First-principles data

Crystal & Space group & Method & Average volume per atom [Å^3/atom] \\
\hline
hexagonal Sc$_3$RhGa$_3$Ge$_2$ & P-62m & DFT-r2SCAN & 17.2 \\
hexagonal CaPt$_3$Sn$_2$ & P6/mmm & DFT-r2SCAN & 20.5 \\
tetragonal SrRuGe$_3$ & I4mm & DFT-r2SCAN & 20.3 \\
trigonal NaCaPuBr$_6$ & P-31c & r2SCAN+U & 34.0 \\
trigonal Ti$_8$C$_3$Sb$_2$N$_3$ & P-3m1 & DFT-r2SCAN & 12.2 \\
SrYAuTe3 & P21/m & r2SCAN+rVV10 & 30.8 \\
monoclinic Na$_2$Cu$_2$ThS$_4$ & C2/m & DFT-r2SCAN & 20.9 \\
rhombohedral CuNiFe$_2$Cr$_8$S$_{16}$ & R3m & DFT-r2SCAN & 17.3 \\
ScPd6Pb & P4/mmm & DFT-r2SCAN & 16.3 \\
tetragonal Sc$_2$ZrInN & P4/mmm & DFT-r2SCAN & 17.8 \\
monoclinic C$_{22}$H$_8$I$_2$O$_2$ & P2$_1$/c & r2SCAN+rVV10 & 11.2 \\
trigonal ZrPoS & P3m1 & r2SCAN+rVV10 & 27.9 \\
tetragonal Nb$_3$Mo$_2$Au & P4/mmm & DFT-r2SCAN & 17.1 \\
rhombohedral Rb$_2$Na$_2$HgAs$_2$ & R-3m & r2SCAN+rVV10 & 34.9 \\
Ta2FePt9 & P4/mmm & DFT-r2SCAN & 15.4 \\
rhombohedral KMg$_2$Cd$_2$As$_3$ & R-3m & r2SCAN+rVV10 & 25.2 \\
Ti3Nb2Pd & P4/mmm & DFT-r2SCAN & 16.8 \\
Fr3Fe2Cl8 & C2/m & r2SCAN+U+rVV10 & 33.2 \\
monoclinic Na$_3$LaEr$_2$Te$_6$ & C2/m & r2SCAN+rVV10 & 31.7 \\
tetragonal Li$_2$TlBr$_3$ & P-4m2 & r2SCAN+rVV10 & 26.6 \\
rhombohedral SrMg$_2$ZnIn$_4$ & R-3m & DFT-r2SCAN & 25.5 \\
hexagonal Zr$_4$CuInC$_2$ & P-6m2 & DFT-r2SCAN & 17.1 \\
Sr2CuAu6Si & R-3m & DFT-r2SCAN & 22.4 \\
monoclinic NiCuSb$_4$ & P2$_1$/c & DFT-r2SCAN & 21.4 \\